| crystal | space group | system | theory | remark | result |
|---|---|---|---|---|---|
| BrPSbTl | R3m | +0.8% biaxial strain in the (0001) plane | PET-OMAD-S (machine-learned potential) | - | energy relative to the unstrained cell 0.446 meV/atom; mean in-plane stress, positive in tension 0.325 GPa |
| SSe<sub>3</sub>W<sub>2</sub> | Cm | -1.5% biaxial strain in the (100) plane | PET-OMat-S+D3(BJ) (machine-learned potential) | - | energy relative to the unstrained cell 6.400 meV/atom; mean in-plane stress, positive in tension -3.605 GPa |
| ReRh | P4/mmm | -1% uniaxial strain along [110] | PET-OMAD-S (machine-learned potential) | - | energy relative to the unstrained cell 1.503 meV/atom; uniaxial stress, positive in tension -3.405 GPa |
| I<sub>2</sub>OSr<sub>2</sub> | Ibam | +1% biaxial strain in the (100) plane, other dimensions held | MACE-MPA-0 (machine-learned potential) | - | energy relative to the unstrained cell 1.285 meV/atom; mean in-plane stress, positive in tension 0.611 GPa |
| copper aluminum chloride CuAlCl₄ | P2/m | +1.2% uniaxial strain parallel to [100] | DFT (r2SCAN) | doubtful: it includes the strain energy of another functional's geometry | energy relative to the unstrained cell -1.128 meV/atom |
| MoN<sub>2</sub>W | Pmm2 | -3.6% uniaxial strain along [001] | MACE-MPA-0 (machine-learned potential) | - | energy relative to the unstrained cell 22.80 meV/atom; uniaxial stress, positive in tension -21.37 GPa |
| δ3-MoN | - | +2% biaxial strain in the (0001) plane, other dimensions held | PET-OMat-S (machine-learned potential) | - | energy relative to the unstrained cell 15.96 meV/atom; mean in-plane stress, positive in tension 11.97 GPa |
| CuO<sub>2</sub>Sn | - | freestanding sheet, +2.4% uniaxial strain in its plane, at right angles to a shortest lattice vector, other dimensions held | MACE-MPA-0 (machine-learned potential) | - | energy relative to the unstrained cell 3.137 meV/atom; uniaxial stress, positive in tension 1.098 N/m |
| NbAsO5 | P4/nmm | -1% uniaxial strain along [110] | DFT (PBE) | - | energy relative to the unstrained cell 0.592 meV/atom; uniaxial stress, positive in tension -1.304 GPa |
| BaO6BrCl | Cc | +2.4% biaxial strain in the (010) plane, other dimensions held | DFT (PBEsol) | - | energy relative to the unstrained cell 2.918 meV/atom; mean in-plane stress, positive in tension 1.361 GPa |
| GeO<sub>2</sub> | C222<sub>1</sub> | +2% biaxial strain in the (001) plane, other dimensions held | DFT (PBEsol) | - | energy relative to the unstrained cell 1.867 meV/atom; mean in-plane stress, positive in tension 1.252 GPa |
| Si2GeSn | R3m | +3% biaxial strain in the (10-10) plane, other dimensions held | GFN1-xTB (tight binding) | - | energy relative to the unstrained cell 21.04 meV/atom; mean in-plane stress, positive in tension 4.187 GPa |
| BrMg<sub>2</sub>P | P-6m2 | +1.5% shear strain between [1-100] and [11-20] | MACE-MPA-0+D3(BJ) (machine-learned potential) | - | energy relative to the unstrained cell -0.011 meV/atom; shear stress -0.011 GPa |
| CCo<sub>2</sub> | Pnnm | +3.6% biaxial strain in the (001) plane | PET-OMAD-S (machine-learned potential) | - | energy relative to the unstrained cell 27.25 meV/atom; mean in-plane stress, positive in tension 12.57 GPa |
| Nb<sub>5</sub>Si<sub>6</sub>Ta<sub>5</sub> | I-4 | +2.4% biaxial strain in the (001) plane, other dimensions held | MACE-MPA-0 (machine-learned potential) | - | energy relative to the unstrained cell 31.13 meV/atom; mean in-plane stress, positive in tension 11.94 GPa |
| CuInSe2 | P3m1 | -1% biaxial strain in the (0001) plane | DFT (PBEsol) | - | energy relative to the unstrained cell 1.878 meV/atom; mean in-plane stress, positive in tension -1.205 GPa |
| MoS<sub>2</sub>Se<sub>6</sub>W<sub>3</sub> | P3m1 | -0.8% biaxial strain in the (0001) plane | CHGNet 0.3.0+D3(BJ) (machine-learned potential) | - | energy relative to the unstrained cell 1.631 meV/atom; mean in-plane stress, positive in tension -1.601 GPa |
| brookite O<sub>2</sub>Ti | Pbca | +1.5% biaxial strain in the (100) plane | DFT (PBE) | - | energy relative to the unstrained cell 4.103 meV/atom; mean in-plane stress, positive in tension 3.972 GPa |
| Cd<sub>4</sub>ClIP<sub>6</sub> | C2 | +1.6% biaxial strain in the (010) plane | CHGNet 0.3.0 (machine-learned potential) | - | energy relative to the unstrained cell 1.055 meV/atom; mean in-plane stress, positive in tension 0.433 GPa |
| CoFe<sub>2</sub>Pd | P4/mmm | -3.6% biaxial strain in the (001) plane | EAM (force field) | - | energy relative to the unstrained cell 5.415 meV/atom; mean in-plane stress, positive in tension -2.150 GPa |
| PdS<sub>3</sub>Se<sub>3</sub>Ta<sub>2</sub> | - | freestanding sheet, +4.8% uniaxial strain in its plane, at right angles to a shortest lattice vector, other dimensions held | MACE-MPA-0 (machine-learned potential) | - | energy relative to the unstrained cell 20.78 meV/atom; uniaxial stress, positive in tension 3.840 N/m |
| InGaAl2N4 | P-42m | -1% uniaxial strain along [100] | DFT (PBE) | - | energy relative to the unstrained cell 0.582 meV/atom; uniaxial stress, positive in tension -1.451 GPa |
| ScAlGa2N4 | R3m | +1.6% biaxial strain in the (0001) plane | vdW-DF | - | energy relative to the unstrained cell 7.736 meV/atom; mean in-plane stress, positive in tension 7.269 GPa |
| Li<sub>2</sub>NbO<sub>6</sub>Ta | R3 | -4.5% uniaxial strain along [11-20], other dimensions held | DFT (PBEsol) | - | energy relative to the unstrained cell 16.21 meV/atom; uniaxial stress, positive in tension -10.67 GPa |